## pristine β-Si3N4(0001), surface N atom (bonded to 2 Si, and to C of the adsorbate; 0.3 Å below the adsorbate-free surface's top heavy atom; one of 3 alike) beside intact adsorbed pyridine, coverage 0.67 per nm²
HSE06 ΔSCF on r2SCAN+rVV10 geometries results
remark: its lab check passed, but had no case like this; the surface is metastable, as it has a lower form
EB(N 1s) (adsorbate-free surface E_vac = 0, calibrated to one experimental line): 402.90 eV
N 1s chemical shift referenced to the substrate's own N 1s line: 0.24 eV

## amorphous SiO2 with 4.1 OH per nm², N atom (in C8H18N2W; bonded to C and W; one of 2 alike) of the adsorbed product of the step O-H* + O-W(NtBu)2(NMe2)* → (O)2W(NtBu)2* + HNMe2 (earlier: W(NtBu)2(NMe2)2 binds at O-H and loses NMe2 as HNMe2), coverage 0.69 per nm²
HSE06 ΔSCF on r2SCAN+rVV10 geometries results
remark: its lab check passed, but had no case like this; one small patch, and a learned potential made the glass; the surface is metastable, as it has a lower form; the product may have lower forms
EB(N 1s) (adsorbate-free surface E_vac = 0, calibrated to one experimental line): 403.03 eV